Simulation summary

DFT-PBEsol gives the (110) face of carobbiite (potassium fluoride) (20.6 Å slab) a nearest-neighbor distance averaged over all atoms of 2.609 angstrom, a slab thickness between the outermost nuclei of 18.60 angstrom and a minimum distance between any two atoms of 2.546 angstrom.

DFT-PBEsol predicts that the (010) surface of In2AlP3 (Imm2) (12.2 Å film) has a nearest-neighbor distance averaged over all atoms of 2.423 angstrom, a slab thickness between the outermost nuclei of 10.40 angstrom and a minimum distance between any two atoms of 2.363 angstrom.

DFT-r2SCAN predicts that the (110) face of Heusler NbNi₂Al (6.3 Å slab) has a nearest-neighbor distance averaged over all atoms of 2.494 angstrom, a slab thickness between the outermost nuclei of 4.231 angstrom and a minimum distance between any two atoms of 2.450 angstrom.

DFT-PBEsol gives the (001) face of indium bismuthide (#129) (4.9 Å slab) a nearest-neighbor distance averaged over all atoms of 3.064 angstrom, a slab thickness between the outermost nuclei of 3.694 angstrom and a minimum distance between any two atoms of 3.064 angstrom.

DFT-PBE gives the (112̄0) face of ordered Mg₀.₇₅Zn₀.₂₅O (#166) (4.5 Å slab) a nearest-neighbor distance averaged over all atoms of 2.053 angstrom, a slab thickness between the outermost nuclei of 2.966 angstrom and a minimum distance between any two atoms of 1.992 angstrom.

PBE+D3(BJ) predicts that an isolated sheet of BiSbSeTe₂ (#12) (1L) has a nearest-neighbor distance averaged over all atoms of 2.984 angstrom, a vertical distance between the top and bottom atoms of 7.193 angstrom, an a of 4.215 angstrom and a unit-cell parameter b of 7.314 angstrom.

PBE+D3(BJ) predicts that a sheet of ZrTiP2Cl2 (Pmm2) (1 layer) has a nearest-neighbor distance averaged over all atoms of 2.499 angstrom, a vertical distance between the top and bottom atoms of 5.404 angstrom, an a of 3.541 angstrom and a unit-cell parameter b of 5.012 angstrom.

DFT-r2SCAN gives the (001) face of ordered W₀.₅Mo₀.₅ (#74) (13.3 Å slab) a nearest-neighbor distance averaged over all atoms of 2.686 angstrom, a slab thickness between the outermost nuclei of 11.09 angstrom and a minimum distance between any two atoms of 2.639 angstrom.

DFT-PBE gives the (101̄0) face of La₃ScIn₂ (#164) (9.6 Å slab) a nearest-neighbor distance averaged over all atoms of 3.240 angstrom, a slab thickness between the outermost nuclei of 7.859 angstrom and a minimum distance between any two atoms of 3.145 angstrom.

DFT-PBE gives the (010) face of K₂Au₂GeSe₄ (#70) (10.5 Å slab) a nearest-neighbor distance averaged over all atoms of 2.621 angstrom, a slab thickness between the outermost nuclei of 9.818 angstrom and a minimum distance between any two atoms of 2.401 angstrom.

DFT-PBEsol predicts that the (111) face of alpha-AuTi₃ (7.0 Å slab) has a nearest-neighbor distance averaged over all atoms of 2.804 angstrom, a slab thickness between the outermost nuclei of 4.613 angstrom and a minimum distance between any two atoms of 2.799 angstrom.

DFT-PBE gives the (010) face of ordered Sc₀.₄In₀.₄Al₀.₂N (#44) (9.1 Å slab) a nearest-neighbor distance averaged over all atoms of 2.179 angstrom, a slab thickness between the outermost nuclei of 7.001 angstrom and a minimum distance between any two atoms of 2.028 angstrom.

DFT-PBEsol predicts that a (010) surface slab of titanium monosilicide (about 8 Å thick, with hafnium in place of the outermost titanium) has a nearest-neighbor distance averaged over all atoms of 2.628 angstrom, a vertical distance between the top and bottom atoms of 6.683 angstrom and a minimum distance d_min from a substitution site to any atom in the rest of the slab of 2.634 angstrom.

DFT-PBE gives the (11-20) surface of Hf2N2S (P63/mmc) (5.4 Å film) a nearest-neighbor distance averaged over all atoms of 2.153 angstrom, a slab thickness between the outermost nuclei of 6.240 angstrom and a minimum distance between any two atoms of 2.039 angstrom.

DFT-PBE predicts that an isolated sheet of ordered Hf₀.₅Zr₀.₅Te₁.₂₅Se₀.₇₅ has a nearest-neighbor distance averaged over all atoms of 2.774 angstrom, a vertical distance between the top and bottom atoms of 3.693 angstrom, an a of 7.767 angstrom, a unit-cell parameter b of 13.50 angstrom and a mean interatomic distance between tellurium and its 3 nearest neighbouring atoms of 2.911 angstrom.

DFT-PBEsol predicts that the (110) face of CrFeNiCu (#99) (6.9 Å slab) has a nearest-neighbor distance averaged over all atoms of 2.371 angstrom, a slab thickness between the outermost nuclei of 5.217 angstrom and a minimum distance between any two atoms of 2.243 angstrom.

DFT-PBEsol predicts that the (100) face of VCoSi (#62) (11.8 Å slab) has a nearest-neighbor distance averaged over all atoms of 2.306 angstrom, a slab thickness between the outermost nuclei of 11.56 angstrom and a minimum distance between any two atoms of 2.207 angstrom.

DFT-PBE gives the (100) face of GeSiN₂O (#4) (14.5 Å slab) a nearest-neighbor distance averaged over all atoms of 1.697 angstrom, a slab thickness between the outermost nuclei of 12.99 angstrom and a minimum distance between any two atoms of 1.611 angstrom.

PBE+D3(BJ) gives an isolated sheet of AuCuO₄F₂ (#5) (2L) a nearest-neighbor distance averaged over all atoms of 1.630 angstrom, a vertical distance between the top and bottom atoms of 6.335 angstrom and a mean interlayer spacing ⟨d⟩ of 4.233 angstrom.

DFT-r2SCAN gives the (101) face of Th₂Cu (#140) (8.9 Å slab) a nearest-neighbor distance averaged over all atoms of 2.902 angstrom, a slab thickness between the outermost nuclei of 7.224 angstrom and a minimum distance between any two atoms of 2.809 angstrom.

DFT-PBE gives the (10-10) surface of TaMoN2 (P-3m1) (10.0 Å film) a nearest-neighbor distance averaged over all atoms of 2.148 angstrom, a slab thickness between the outermost nuclei of 8.802 angstrom and a minimum distance between any two atoms of 2.098 angstrom.

DFT-r2SCAN gives the (010) face of Pb₄SnS₅ (#71) (11.6 Å slab) a nearest-neighbor distance averaged over all atoms of 2.675 angstrom, a slab thickness between the outermost nuclei of 9.090 angstrom and a minimum distance between any two atoms of 2.550 angstrom.

DFT-PBE gives the (101̄1) face of AuAg₂ (#164) (7.2 Å slab) a nearest-neighbor distance averaged over all atoms of 2.906 angstrom, a slab thickness between the outermost nuclei of 4.873 angstrom and a minimum distance between any two atoms of 2.892 angstrom.

PBE+D3(BJ) predicts that an isolated sheet of aluminium chloride (#12) (1L) has a nearest-neighbor distance averaged over all atoms of 2.334 angstrom, a vertical distance between the top and bottom atoms of 2.677 angstrom and an a of 5.935 angstrom.